[RPBE] substitutional Cl on Ti sites at the (101) twin boundary of C54-TiSi2, 1 solute atom per 0.80 nm², axes chosen with a < b < c (remark: not checked against measurements; the solute relaxes over 1 Å off that site): energy of the solute at its most stable segregation site minus that on a substitutional site in bulk TiSi2 = -0.34 eV